- Fe2LaC3 [Cmcm]: r2SCAN smallest carbon–carbon separation d_min 1.38 Å, d_NN(Fe–C) 1.89 Å, d_NN(La–C) 2.83 Å
- Ga4Sb3As [I-42m]: GW (G0W0@r²SCAN) calculated direct band gap 0.84 eV, quasiparticle weight at the valence band maximum 0.76, quasiparticle weight at the conduction band minimum 0.76, calculated band-gap energy (incl. SOC) 0.65 eV, calculated smallest direct gap including spin–orbit coupling (SOC) 0.65 eV [experiment: GaAs0.25Sb0.75 (alloy, F-43m): band gap = 0.68 eV (polycrystal, 300 K, optical)]
- HoI2Cl [C2/m]: r²SCAN+rVV10 effective electron mass at 13° to the a direction 0.96 m_e, electron effective mass along [010] 1.4 m_e, electron mass 13° off the ab-plane normal 2.3 m_e
- OsAgCl2F6 [Cmmm]: r²SCAN+rVV10 Ag 4d orbital occupancy per atom 9.9, normalized first moment of the occupied Ag 4d projected density of states about the VBM -0.96 eV, Os 5d orbital occupancy per atom 5.0, normalized first moment of the occupied Os 5d projected density of states about the VBM -4.71 eV, Cl 3p orbital occupancy per atom 4.8, normalized first moment of the occupied Cl 3p projected density of states about the VBM -2.65 eV
- Co2Mg3Sm4 [P2/m]: r2SCAN second-order elastic constant C44 34.0 GPa, second-order elastic constant C55 30.7 GPa, second-order elastic constant C66 27.3 GPa, second-order elastic constant C15 4.2 GPa, second-order elastic constant C25 2.8 GPa, second-order elastic constant C35 0.3 GPa
- PdZnCl5 [C2/c]: r2SCAN energy above the convex hull 40 meV/atom, cohesive energy (E_coh) 2.62 eV/atom, density 3.54 g/cm³
- Hf3YN4 [P6_3/mmc]: r2SCAN d_NN(Hf–N) 2.22 Å, d_NN(Y–N) 2.44 Å
- Pd3NiTi2ZrAs4 [Pm]: r2SCAN Pd 4d orbital occupancy per atom 9.2, Pd 4d-band center vs. E_F (occupied states) -3.95 eV, As 4s orbital occupancy per atom 1.6, As 4s-band center vs. E_F (occupied states) -12.09 eV, As 4p orbital occupancy per atom 3.8, As 4p-band center vs. E_F (occupied states) -4.19 eV
- MnMg2SbO6 [P2_1/m]: r²SCAN+U E_form -2.27 eV/atom
- Fr3Sb2Br9 [P-3m1], 121Sb Mössbauer effect: r²SCAN+rVV10 isomer shift (IS) at the Sb site relative to InSb -8.63 mm/s, e²qQ for Sb 1.80 mm/s, V_zz(Sb) -4.12 ×10²¹ V/m², asymmetry parameter η of the Sb EFG tensor 0.00
- Al2Zn2AgCa [P-3m1]: r2SCAN ε_2 at 0.5 eV excluding the intraband (Drude) term 42, ε_2 at 0.75 eV excluding the intraband (Drude) term 28, ε_2 at 1 eV excluding the intraband (Drude) term 25, ε_2 at 1.25 eV excluding the intraband (Drude) term 17, ε_2 at 1.5 eV excluding the intraband (Drude) term 19, ε_2 at 2 eV excluding the intraband (Drude) term 27
- Sn4AuPd [P2_1/c]: r2SCAN ε_2 at 0.5 eV excluding the intraband (Drude) term 106, ε_2 at 0.75 eV excluding the intraband (Drude) term 63, ε_2 at 1 eV excluding the intraband (Drude) term 48, ε_2 at 1.25 eV excluding the intraband (Drude) term 40, ε_2 at 1.5 eV excluding the intraband (Drude) term 37, ε_2 at 2 eV excluding the intraband (Drude) term 31